First-principles data

DFT-r2SCAN gives amorphous Cu₅₀Zr₅₀ with one Cu atom replaced by Re (mean value over the sites sampled) (remark: a learned potential made the glass) a magnetic moment on Re of 0 μB and a nearest-neighbour distance from Re of 2.57 Å.